First-principles data

formula	symmetry	system	theory	remark	result	measured
Sc6SiSe5	C2/m	-	DFT-r2SCAN	-	mean atomic volume 20.5 A^3/atom	-
ThPd$_{3}$Au$_{4}$(112)	P4mm, No. 99	-	DFT-r2SCAN	-	E$_{surf}$ 1.06 J/m2	-
TaZnGaAl(111)	Pmmm, No. 47	-	DFT-r2SCAN	-	work function φ 4.56 eV	-
Cs$_{4}$Ni$_{2}$Te$_{5}$S	C2, No. 5	-	r²SCAN+rVV10	-	density 4.75 g/cm³; decomposition energy (negative if stable) 94 meV atom⁻¹; E$_{coh}$ per atom 3.15 eV/atom	-
K$_{2}$CuAlP$_{2}$	P$\bar{4}$m2, No. 115	-	r²SCAN+rVV10	-	shear modulus 24 GPa; elastic modulus 60 GPa	-
Ca2Y4NiGaGe4	P21/m	(001) surface	RPBE	on (001), next to Ca, Ga, Ni and Y	RPBE dissociative adsorption energy of N$_{2}$ (adjacent fragments) -2.42 eV	-
AlB2-type zirconium diboride	P6/mmm, No. 191	-	DFT-r2SCAN	-	incompressibility 243 GPa	bulk modulus = 215 GPa (AlB2 type)
orthorhombic copper germanate	-	-	r²SCAN+rVV10	-	incompressibility 64 GPa	bulk modulus = 40 GPa
Sm3RhTe2	C2/m	-	DFT-r2SCAN	-	incompressibility 63 GPa	-
Na$_{14}$Cd$_{3}$Sb$_{4}$O$_{20}$(1$\bar{1}$0)	P1, No. 1	-	DFT-r2SCAN	may be polar	E$_{surf}$ 0.73 J/m2	-
Sc$_{5}$Hg$_{2}$B$_{8}$	P$\bar{3}$m1, No. 164	-	DFT-r2SCAN	-	magnetization M 0.00 μB/atom	-
Al$_{5}$GeP$_{4}$(118)	I$\bar{4}$m2, No. 119	-	DFT-PBEsol	-	E$_{surf}$ 0.95 J/m2	-
Re$_{16}$C$_{5}$N$_{3}$	P$\bar{6}$m2, No. 187	-	DFT-r2SCAN	-	density 18.59 g/cm³; decomposition energy (negative if stable) 5 meV atom⁻¹; E$_{coh}$ per atom 7.19 eV/atom; density of states at the Fermi level 0.26 per eV per atom	-
Sc$_{2}$HfTaOs$_{4}$	R$\bar{3}$m, No. 166	-	DFT-r2SCAN	-	shear modulus 121 GPa; elastic modulus 309 GPa	-
Pt$_{9}$Au$_{6}$B$_{2}$	P31m, No. 157	-	DFT-r2SCAN	-	density 18.97 g/cm³; decomposition energy (negative if stable) 26 meV atom⁻¹; E$_{coh}$ per atom 5.04 eV/atom; density of states at the Fermi level 0.38 per eV per atom	-
K$_{14}$Ni$_{8}$Sn$_{9}$O$_{32}$	P1, No. 1	neutral missing Sn atom	r²SCAN+U	-	ΔM$_{tot}$ per vacancy 0.00 μB	-
CoSc2O4	Fd-3m	-	r²SCAN+U+rVV10	-	maximum atomic magnetic moment μ$_{max}$ 2.56 μB; net magnetization 0.00 T; energy advantage of parallel spin alignment over the best alternative arrangement -3 meV per magnetic atom	-
Na$_{6}$Bi$_{2}$O	R$\bar{3}$, No. 148	-	r²SCAN+rVV10	-	density 4.35 g/cm³; decomposition energy (negative if stable) 113 meV atom⁻¹; E$_{coh}$ per atom 2.30 eV/atom; density of states at the Fermi level 0.05 per eV per atom	-
CoPd$_{2}$Pt$_{2}$	P2/m, No. 10	-	DFT-r2SCAN	-	formation energy per atom -0.06 eV/atom	-
Pt2ZnAl	P4/mmm	(103) surface	r²SCAN+rVV10	-	E$_{surf}$ 1.62 J/m2	-
ZnV$_{2}$O$_{4}$	I4$_{1}$/a, No. 88	-	r²SCAN+U	-	incompressibility 188 GPa	-
Ni2PdGa3	Cmmm	(041) surface, no spin	DFT-r2SCAN	-	work function φ 4.59 eV	-
LaSiTe$_{3}$	R$\bar{3}$, No. 148	-	r²SCAN+rVV10	-	shear modulus 11 GPa; elastic modulus 29 GPa	-
Ba$_{31}$Se$_{32}$	Amm2, No. 38	-	r²SCAN+rVV10	-	density 4.90 g/cm³; decomposition energy (negative if stable) 52 meV atom⁻¹; E$_{coh}$ per atom 4.77 eV/atom	-
LiScHf$_{4}$Zr$_{15}$O$_{39}$	P1, No. 1	-	DFT-r2SCAN	-	calculated band gap 1.54 eV	-
Fe$_{3}$Pt$_{4}$Al	P4/mmm, No. 123	-	DFT-r2SCAN	-	shear modulus 88 GPa; elastic modulus 233 GPa	-
Sc$_{2}$Ti$_{6}$N$_{7}$	P4$_{3}$32, No. 212	-	DFT-r2SCAN	-	mean atomic volume 10.6 A^3/atom	-
In$_{2}$Hf$_{3}$N$_{4}$	P$\bar{3}$m1, No. 164	-	DFT-r2SCAN	-	density 10.05 g/cm³; E$_{coh}$ per atom 6.16 eV/atom; density of states at the Fermi level 0.194 per eV per atom	-
CaCoSi$_{2}$(100)	P2$_{1}$/m, No. 11	treated as non-magnetic	DFT-r2SCAN	-	E$_{surf}$ 1.11 J/m2	-
Nb$_{4}$AuC$_{3}$	P6$_{3}$/mmc, No. 194	-	DFT (LDA)	-	magnetization M 0.00 μB/atom	-
Li$_{3}$VSe$_{4}$	I$\bar{4}$2m, No. 121	-	r²SCAN+rVV10	-	incompressibility 29 GPa	-
MgGaAlTe$_{2}$Se$_{2}$	C2, No. 5	-	derived from HSE06, and from the study of doping limits (r²SCAN+rVV10, against HSE06's band edges)	-	energy difference between the n-type and p-type doping limits 0.85 eV	-